| Crystal | Symmetry | Case | Theory | Atomic volume [A^3/atom] |
|---|---|---|---|---|
| tetragonal Y<sub>5</sub>Cu<sub>4</sub>Ga | P4/mmm, No. 123 | P = 1 GPa | r²SCAN | 20.9 |
| rhombohedral PdAu<sub>6</sub> | R-3m, No. 166 | - | PET-OMat-S (machine-learned potential) | 17.6 |
| trigonal SiP<sub>2</sub>O<sub>6</sub>F<sub>2</sub> | P-3, No. 147 | -0.75% (0001) biaxial strain | HSE06+D3 | 11.6 |
| Ca3Mg | Cmcm | -0.75% uniaxial strain along [001] | r²SCAN | 38.2 |
| tetragonal Na<sub>3</sub>TaSe<sub>4</sub> | I-42m, No. 121 | - | r²SCAN | 32.0 |
| monoclinic Co<sub>4</sub>NiPt<sub>4</sub>Cu | Cm, No. 8 | P = 3 GPa | r²SCAN | 12.8 |
| chalcopyrite CuAlTe<sub>2</sub> | - | uniaxial [100] strain of +1.6% | r²SCAN | 27.5 |
| orthorhombic NaAs<sub>3</sub>O<sub>4</sub>I<sub>2</sub> | Amm2, No. 38 | P = 8 GPa | GGA-PBEsol | 15.2 |